{"formula": "Pd3Au4Cu", "sg": "C2/m", "xc": "PET-MAD-S 1.6 (machine-learned potential)", "lowest optical phonon at the zone centre (negative if imaginary) [cm⁻¹]": 60.33}
{"formula": "CuBSSe", "sg": "Cc", "xc": "DFT-PBEsol", "lowest optical phonon at the zone centre (negative if imaginary) [cm⁻¹]": 86.77}